* Cs2SrOsO6 in Fm-3m: r²SCAN+D3(BJ) static permittivity 13.3
* monoclinic Mg4Zn2S4TeSe in Cm: DFT (PBEsol) static permittivity 8.1
* rhombohedral NaNbS3 in R-3: DFT (r2SCAN) static permittivity 22.2
* rhombohedral CsLaTe2 in R3m: DFT (PBEsol) static permittivity 12.8
* Cd4Mg2Se5Te in Cm: DFT (PBEsol) (remark: doubtful) static permittivity 9.6
* rhombohedral KTaF6 in R-3, lattice fixed to that of TlTaF6: DFT (PBEsol) static permittivity 4.6
* tetragonal Al2Se5 in I4/m, +0.5% biaxial strain parallel to (001): DFT (r2SCAN) static permittivity 23.5
* SrCaO2 in I41/amd, +3% uniaxial strain along [110], other dimensions held: DFT (PBEsol) static permittivity 33.2
* trigonal ZrPd2O6 in P-31m, +0.5% uniaxial deformation along [1-100]: DFT (r2SCAN) static permittivity 23.0
* YAlO3 in Pnma, +1.2% uniaxial strain along [100]: DFT (r2SCAN) static permittivity 16.7; vs lab value: unstrained YAlO3 (Pnma): static permittivity = 16 (300 K, at 10 GHz)
* triclinic Sr4SnSi2GeO12 in P1: DFT (PBEsol) static permittivity 10.5
* orthorhombic Ca2BiInS5 in Cmc2_1: DFT (PBEsol) static permittivity 31.2